First-principles data

Q: What does r2SCAN's bands fitted to HSE06's (with spin-orbit coupling) give for Pb7Bi4Te11Se2 in P-1 (temperature: 600, bands: hse06, carriers: electrons, doping: 19)?
A: The bandgap of the input band structure (HSE06 with SOC) is 0.39 eV.